Simulation summary

At the scalar-relativistic r²SCAN level, the N–Hf pair (neutral atoms, isolated) (lowest electronic state found, unrestricted calculation) shows a net number of unpaired spins (1.2 Å apart) of 1, a net number of unpaired spins (1.3 Å apart) of 1, a net number of unpaired spins (1.4 Å apart) of 1 and a net number of unpaired spins (1.5 Å apart) of 1.

According to scalar-relativistic LDA, the N–Ti pair (neutral atoms, isolated) (lowest electronic state found, unrestricted calculation) (remark: unlike r2SCAN's) has a net number of unpaired spins (0.45 Å apart) of 1 and a net number of unpaired spins (0.8 Å apart) of 1.

According to scalar-relativistic r²SCAN, the Xe–La pair (neutral atoms, isolated) (lowest electronic state found, unrestricted calculation) (remark: spin-contaminated, so the true ground state's may differ) has a net number of unpaired spins (0.7 Å apart) of 1, a net number of unpaired spins (1.3 Å apart) of 1, a net number of unpaired spins (2.4 Å apart) of 1, a net number of unpaired spins (2.6 Å apart) of 1 and a net number of unpaired spins (2.8 Å apart) of 1.

According to scalar-relativistic r²SCAN, an isolated pair of neutral C and Cd atoms (lowest electronic state found, spin-unrestricted) has a net number of unpaired spins (0.15 Å apart) of 2, a net number of unpaired spins (0.2 Å apart) of 2, a net number of unpaired spins (0.25 Å apart) of 2, a net number of unpaired spins (0.3 Å apart) of 2, a net number of unpaired spins (0.35 Å apart) of 2 and a net number of unpaired spins (0.4 Å apart) of 2.

At the scalar-relativistic LDA level, the Se–La pair (neutral atoms, isolated) (lowest electronic state found, unrestricted calculation) (remark: unlike r2SCAN's) shows a net number of unpaired spins (1.1 Å apart) of 1.

At the scalar-relativistic MP2 level, the Sr–Mo pair (neutral atoms, isolated) (lowest electronic state found, unrestricted calculation) (remark: unlike r2SCAN's) shows a net number of unpaired spins (1 Å apart) of 0.00, a net number of unpaired spins (1.4 Å apart) of 2, a net number of unpaired spins (1.5 Å apart) of 2, a net number of unpaired spins (1.6 Å apart) of 2 and a net number of unpaired spins (2.6 Å apart) of 6.

According to scalar-relativistic LDA, the Mg–Co pair (neutral atoms, isolated) (lowest electronic state found, unrestricted calculation) (remark: unlike r2SCAN's) has a net number of unpaired spins (1.8 Å apart) of 1.

According to scalar-relativistic r²SCAN, an isolated pair of neutral Xe and Cs atoms (lowest electronic state found, spin-unrestricted) has a net number of unpaired spins (0.35 Å apart) of 3, a net number of unpaired spins (0.4 Å apart) of 1, a net number of unpaired spins (0.45 Å apart) of 1, a net number of unpaired spins (0.5 Å apart) of 1, a net number of unpaired spins (0.6 Å apart) of 3 and a net number of unpaired spins (0.7 Å apart) of 1.